DFT results

At the DFT-r2SCAN level, Y2MgGa3 in Fmmm shows a density of states at the Fermi level of 0.43 per eV per atom.
According to r2SCAN+U, Fe$_3$TiV$_2$(PO$_4$)$_6$ in P1, no. 1 has a nearest-neighbour P–O distance of 1.50 Å, a nearest-neighbour Ti–O distance of 1.87 Å, a nearest-neighbour Fe–O distance of 1.91 Å and a nearest-neighbour V–O distance of 2.06 Å.